Calculated properties

At the MACE-MPA-0 (machine-learned potential) level, V2TaNbC4 (space group #123) shows an elastic constant C44 of 144.3 GPa, a Poisson's ratio (Hill average) of 0.258, a longitudinal speed of sound in a polycrystal of 8.083 km/s, a transverse speed of sound in a polycrystal of 4.615 km/s and an elastic Debye temperature of 703.0 K. According to PET-OMAD-S (machine-learned potential), Ga3P2Sb (space group #119) has an elastic constant C44 of 46.22 GPa, a Poisson's ratio (Hill average) of 0.269, a Vickers hardness (empirical estimate) of 5.402 GPa, a longitudinal speed of sound in a polycrystal of 4.856 km/s, a transverse speed of sound in a polycrystal of 2.729 km/s and an elastic Debye temperature of 319.6 K.